DFT results

Calculations on O9 Rb2 Si4 (space group P-1) (temperature: 300) with Boltzmann equation in PET-MAD, on a structure that the potential relaxed and DFT didn't yield an average lattice thermal conductivity at 300 K from the Boltzmann transport equation with a machine-learned potential of 0.77 W m-1 K-1, a MLIP-BTE lattice thermal conductivity κ$_{L}$ in the best-conducting direction at 300 K of 1.00 W m-1 K-1, a lowest principal lattice thermal conductivity (LTC) at 300 K from a phonon BTE calculation with a machine learning potential (MLP) of 0.37 W m-1 K-1, a κ$_{L}$,max/κ$_{L}$,min at 300 K (MLIP, BTE) of 2.74, a MLIP-BTE average κ$_{lat}$ at 300 K with no isotope scattering of 0.77 W m-1 K-1 and an average phonon linewidth-to-frequency ratio at 300 K from the Boltzmann transport equation with a machine-learned interatomic potential of 7.89 %.

With r2SCAN, we obtain for La1 Nb1 O4 (space group P2$_{1}$/c) a shear elastic modulus of 60 GPa and a modulus of elasticity in tension of 156 GPa.

Calculations on Bi5 Te7 Y6 (space group C222) with r²SCAN+rVV10 yield a mass per unit volume of 7.75 g/cm3, a decomposition energy (negative if stable) of 25 meV/atom, a cohesion energy of 4.37 eV per atom and a DOS at the Fermi level of 0.13 per eV per atom.

With r²SCAN+rVV10, we obtain for As1 P1 Sr1 Th1 (space group I4$_{1}$md) a net spin moment of 0.00 μB/atom.